r2SCAN predicts that a Si dangling bond with three C neighbors and an added O atom near the polar 4H-SiC/SiO2 interface (0.8 Å into the 4H-SiC from interface 1, the Si face, (0001), of 4H-SiC against SiO2) (remark: one site in one model; shallow levels aren't counted; a lower structure may be missing; the passivant also bonds to other atoms; the defect moves or rebonds away from this site) has a most stable defect charge state at the valence-band edge of 4H-SiC of 1 e and a stable charge state at the CBM of 4H-SiC of -1 e.
HSE06 on r²SCAN geometries gives 1/3[-12-10](10-10) slip in gallium mononitride (space group P63mc) (between atomic planes 1.84 Å apart, with 10×10²⁰ free holes per cm³) (remark: not checked against measurements) a γ_us (normal relaxation only) of 2542 mJ/m².
ωB97M-V/C-PCM//B3LYP-D4 gives Ge–S bond oxidation in GeH2(OH)-SGeH3 (GeS2 cluster model) by aqueous Br2 (3 further explicit waters, etchant at 1 mol/L, multistep oxidation) (remark: this method missed its lab check; the change with temperature is unreliable; the vibrations don't confirm a saddle; B3LYP-D4 and ωB97M-V disagree, so the saddle may be misplaced) a log10 of the pseudo-first-order Eyring rate constant per bond in s⁻¹ at 80 °C and 1 mol/L etchant of 5.2.
PBEsol ΔSCF on r²SCAN+rVV10 geometries gives a C atom (in C8H8O2Ru; bonded to 2 H and 2 C; one of 2 alike) of reacted tricarbonyl(1,3-cyclohexadiene)ruthenium (split into C8H8O2Ru (on W) and CO (on W)) on adsorbate-free W (110) facet (coverage 0.88 per nm²) (remark: not checked against measurements; other products may be lower; a charge-transfer final state, so the main line may lie higher) a core-level C 1s binding-energy shift (relative to C bonded to 2 H and 2 C in gaseous Ru(chd)(CO)3, after adding the adsorbate-free surface's work function) of -1.18 eV.
r2SCAN predicts that an O atom (bonded to 2 In, 1 Ga and 1 Zn; 2.64 Å from the defect) at an O vacancy (charge +2; the missing O was bonded to 2 In, 1 Ga and 1 Zn; nearest metals Zn at 2.0 Å, In at 2.2 Å, Ga at 2.3 Å, In at 2.6 Å and Zn at 3.1 Å) in amorphous indium gallium zinc oxide with an atomic ratio of In:Ga:Zn = 4:2:3 (remark: such values missed their lab check; a learned potential made the glass; the sign means little, as η is near 1) has a ¹⁷O NMR quadrupolar coupling parameter C_Q of -1.62 MHz and an EFG asymmetry parameter η of 0.96.
HSE06 on r²SCAN geometries gives an O atom (neighbours Zn at 1.86 Å (which has 3 O), In at 2.04 Å (5 O), In at 2.10 Å (5 O); 3.3 Å from the defect) at an O vacancy (charge +2; the missing O was bonded to 2 In and 1 Ga; nearest metals In at 2.3 Å, Ga at 2.9 Å, In at 3.0 Å, Ga at 3.7 Å and Ga at 3.8 Å) in InGaZnO4 (amorphous) (remark: such values missed their lab check; a learned potential made the glass) a ¹⁷O NMR quadrupolar coupling parameter C_Q of 4.76 MHz and an EFG asymmetry parameter η of 0.05.
r2SCAN predicts that interstitial Cu (Cu_i) diffusion in tungsten monocarbide (space group P-6m2) (remark: not checked against measurements) has an in-plane migration barrier, (001) plane of 3.95 eV, an upper limit on the migration energy for diffusion in all three dimensions of 5.60 eV and a transition-state solution energy of Cu, highest saddle, vs. elemental bulk Cu of 10.33 eV.
r²SCAN+rVV10 gives a free-standing (110) film of 8 cation layers cut from cubic (fluorite, Fm-3m) CeO2 (with 6 H2O taken up on each face per 42 Å² cell) (remark: not checked against measurements) a mean net charge (Bader) on surface H2O with no bonded cation neighbours of -0.01 e, an average bond length of surface H2O bonded to 1 metal atom of 2.53 angstrom and a mean Bader charge q_B of surface H2O ligands bound to 1 metal centre of -0.02 e.
PBEsol on r²SCAN geometries predicts that W diffusion by exchange with a vacancy in dititanium nitride (space group P42/mnm) (on Ti's site, paired with a vacancy of Ti) (remark: not checked against measurements; activation energies built on it missed their lab check) has an activation energy for migration in three dimensions of 3.62 eV and a maximum saddle-point energy of the dopant-moving jumps, with the lowest dopant–vacancy pair as zero of 3.62 eV.
r2SCAN predicts that Sn-for-Al substitution at the Σ5 (310)[001] symmetric tilt grain boundary in RuAl of CsCl type (substituting for Al 3.2 Å from the boundary plane, one solute atom per 0.84 nm²) (remark: not checked against measurements) has an energy of the segregated solute minus that of the solute on a substitutional site in bulk RuAl of 0.14 eV.
r²SCAN+rVV10 gives initially clean monoclinic HfO2(-111) with 10.7 O atoms per nm² replaced by S (1.31 nm² cell) (remark: a rebuilt layer, which a real surface needn't reach; from a provisional projection) a mean S-Hf ICOHP for added S bonded to 3 Hf of -3.96 eV and a mean ICOBI per S–Hf bond, added S with 3 Hf neighbors of 0.68.
rev-vdW-DF2 gives CH2C(O)CHCHCHCH on the (111) surface of rhodium a net adsorbate charge (Bader partitioning of the electron density) of -0.67 e, a work function change upon adsorption at one adsorbate per 1.01 nm² of -0.73 eV and a top harmonic vibrational frequency of the adsorbed species of 3054 cm^-1.
r2SCAN gives N on a lattice site (N_Ge) in germanium (net spin 1 μB at charge 0 and 0 μB at charge -1, in a metastable form at charge 0) (remark: from an extrapolated curve; such values missed their lab check) a Franck–Condon relaxation energy in charge state 0 after a vertical transition from charge state -1 of 0.29 eV and a S (q = 0, from the q = -1 geometry) of 20.
rev-vdW-DF2 gives SiBrCl2* → SiCl2* + Br* on the Si-terminated tetragonal MoSi2(112) surface (remark: this method missed its lab check) an energy barrier for the surface reaction from the adsorbed initial state of 0.16 eV.
PBEsol gives a Sn substitutional on Si (Sn_Si) in zinc blende Ge0.5Si0.5 (ordered model, neutral) a Sn–Ge distance to the 4 nearest Ge neighbors of 2.57 angstrom and a Sn–Ge bond-stretching force constant (4 nearest Ge neighbours) of 7.5 eV/Å².
RPA+rSE@PBEsol//r²SCAN+rVV10 predicts that PH3 adsorbed on Cl-terminated Si(100)-(2×1) with one Cl per dimer atom (coverage 0.85 per nm², intact) (remark: not checked against measurements) has an adsorption energy, defined as E(adsorbate/surface) − E(surface) − E(free adsorbate) of -0.15 eV.
LDA predicts that wurtzite AlN with Mg on 33.3% of the cation sites and V on 16.7% of the cation sites (stress-free, one quasi-random Al24Mg16V8N48 cell) (remark: the gap is narrow, which makes responses unsure) has a c-axis longitudinal acoustic velocity with piezoelectric stiffening of 8.06 km s⁻¹.
scalar-relativistic r²SCAN gives an isolated pair of neutral Mg and Ir atoms (lowest electronic state found, positive if the Ir end is positive) a dipole moment at a separation of 0.25 Å of 0.21 D, a dipole moment at a separation of 0.3 Å of -0.78 D, a dipole moment at a separation of 0.35 Å of -1.05 D, a dipole moment at a separation of 0.4 Å of 1.40 D, a dipole moment at a separation of 0.45 Å of 1.59 D and a dipole moment at a separation of 0.5 Å of 2.57 D.
ωB97X-D3(BJ) gives gaseous W(HCOO)(OH)Cl2 a permanent dipole moment of 4.45 D.
transition-state theory on ωB97M-V//r²SCAN+rVV10 predicts that acetic acid adsorbed on OH-terminated amorphous SiO2 (4.1 OH nm⁻²) (1.45 nm² cell, gas at 10 Pa) (remark: not checked against measurements; one patch of a glass that a learned potential made; the slab has a lower form) has a log10 of the equilibrium site occupancy (fraction of sites) by the intact molecule at 250 °C, neglecting reactions of -4.1.
r²SCAN on r²SCAN+rVV10 geometries gives a C atom (bonded to N and 3 C) of gaseous (tert-butylimido)tris(ethylmethylamido)tantalum (Ta(NtBu)(NEtMe)3) (isolated molecule) a net Bader charge of the carbon atom in the ground state of 0.49 e and a Bader charge of C with the core hole (hole charge included) of -0.64 e.
ωB97M-V//r²SCAN+rVV10 predicts that the etch step *Ti + *OH + HF(g) + H2O(g) → *Ti-F + H2O(g) + H2O(g) (HF turning OH into H2O, with H2O as the proton's relay) on hydroxylated anatase-phase TiO2(001) at a terminal OH density of 4.7 nm⁻² (1.28 nm² cell) (remark: not checked against measurements; other bonds change too) has a reverse barrier from the adsorbed products of 0.52 eV and an overall barrier including desorption (largest rise from any state to a later one) of 0.86 eV.
r2SCAN gives ZnO, layered hexagonal, buckling suppressed by constraint, Mg dopant on 66.7% of cation sites (clamped to the wurtzite phase's (0001) plane at +2% biaxial strain, one quasi-random Mg32Zn16O48 cell) (remark: not checked against measurements) a lattice constant a of 3.328 angstrom and a c-axis lattice constant of 4.421 angstrom.
HSE06 + a hydrogenic model with r²SCAN's band mass gives Al in an interstitial position (Al_i) in cassiterite (tin(IV) oxide) (remark: a lower state may be missing; the host's gap may be too narrow; this method missed its lab check) a (+3/+2) charge transition level above the VBM of 2.64 eV, a (+3/+2) charge transition level below the CBM of 0.22 eV, a (+2/+1) charge transition level above the VBM of 2.76 eV, a (+2/+1) charge transition level below the CBM of 0.10 eV, a (+1/0) charge transition level above the VBM of 2.84 eV and a (+1/0) charge transition level below the CBM of 0.03 eV.